Sc4Pd2AgIn in No. 166, neutral Sc vacancy (8-fold site), 32 atoms per supercell
functional: HSE06
density of states within about 0.4 eV of the Fermi energy: 0.510 states/eV per atom